[HSE06] MgAl2O4 spinel (Fd-3m), +1.6% uniaxial strain along [110], other dimensions held: theoretical E_g (direct) = 6.985 eV
[PBEsol] tetragonal MgCuP (magnesium copper phosphide) (P4/nmm): atomic volume = 14.8 Å3/atom